At the r²SCAN with semicore states level, a Ga atom (bonded to 5 O at 1.90 to 1.97 Å) in Ga-Zn-O in the amorphous phase (Ga:Zn at. ratio 5:1) (melt-quench model no. 3, without defects) (remark: such values missed their lab check; a learned potential made the glass) shows a ⁷¹Ga quadrupolar coupling constant C_Q of 19.7 MHz. At the rev-vdW-DF2 level, the band of the antisymmetric N-H stretch of NH2 bonded to Si (2 modes per cell) at the reacting site after the step N-H* + HfCl4 → N-HfCl3* + HCl on (101) surface of α-cristobalite SiO2 with 4.9 NH2 groups per nm² (simulation cell of 1.6 nm²) (remark: such values missed their lab check in r2SCAN+rVV10; one of several forms of this termination; the product may have lower forms) shows an intensity-weighted band center in the harmonic approximation of 3452 cm⁻¹. At the PBEsol on HSE06 geometries level, a Ca dopant on an Al site neighboring a Zr dopant on an Al site in wurtzite AlN (charge -1, spin 1/2, about Cs symmetry, nucleus: N with 4 Al at 1.92 to 1.95 Å and 1 Zr at 2.73 Å, 2.73 Å from the atom with the most spin) shows a quadrupolar coupling constant CQ for nitrogen-14 of 0.59 MHz and a N↑ − N↓ in the atom's Voronoi cell of 0.030 electrons. At the HSE06 ΔSCF on r²SCAN geometries level, an O atom (of a hydroxyl; neighbours Ga at 1.99 Å (which has 5 O), In at 2.29 Å (6 O); H at 0.971 Å; 0.97 Å from the defect) at interstitial H (charge -1; as a hydroxyl; nearest metals Ga at 2.4 Å, In at 2.5 Å, In at 2.6 Å, Ga at 3.1 Å and In at 3.2 Å) in In-Ga-O in the amorphous phase (In:Ga at. ratio 1:1) (remark: a learned potential made the glass; metals trap two of the electrons, and in HSE06 such forms are almost never as stable as charge +1; includes a lasting rearrangement of the glass; without the cell's charged background, about 0.2 eV higher per unit of positive charge) shows an O 1s binding energy relative to the average for oxygen in the defect-free film of 0.61 eV. According to r²SCAN molecular dynamics, the recoil ejection of F from the surface of fluorinated monoclinic HfO2(-111), with 18.3 F per nm² (kick 50° from the outward normal at a random open azimuth to the F atom, which has 1 F-Hf bond to the surface and is outermost, 1.31 nm² cell at 0 K, one trajectory after a recoil of 11.14 eV) has an outward normal displacement of F at t = 7.96 fs of 0.50 Å, an outward normal displacement of F at t = 18.35 fs of 1.02 Å, an outward normal displacement of F at t = 30.29 fs of 1.52 Å, an outward normal displacement of F at t = 43.11 fs of 2.01 Å and an outward normal displacement of F at t = 57.76 fs of 2.53 Å. At the r2SCAN level, a Ga atom (bonded to 4 O; 3.12 Å from the defect) at an O vacancy holding one H (charge +1; as H on metal; the missing O was bonded to 2 Ga and 1 Zn; nearest metals Zn at 1.9 Å, Ga at 2.0 Å, Ga at 2.5 Å, Ga at 3.1 Å and Ga at 3.2 Å) in amorphous Ga-Zn oxide (Ga:Zn = 2:1) (remark: such values missed their lab check; a learned potential made the glass) shows a ⁷¹Ga quadrupolar coupling constant C_Q of -15.2 MHz and a η (EFG) of 0.80. According to r²SCAN with semicore states, an O atom (bonded to 1 Ga and 3 Zn at 1.90 to 2.15 Å) in amorphous Ga-Zn oxide (Ga:Zn = 1:5) (defect-free, quenched sample 7) (remark: such values missed their lab check; a learned potential made the glass; the sign means little, as η is near 1) has a ¹⁷O quadrupole coupling C_Q (eQV_zz/h) of 2.83 MHz. According to RPBE, diffusion of the pair of substitutional Ta and a vacancy on Al sites along the coincidence interface of Al3Sc(111) with O-terminated α-quartz SiO2(0001) (3:4 surface unit cells, twist angle 30°, in-plane strain in SiO2 of 1.7% and 1.7%) (remark: the same calculation in r2SCAN missed its lab check; an idealized interface; a lower structure may exist) has a ΔE_seg (reference: same defect in bulk Al3Sc, negative = segregation favored) of -2.28 eV.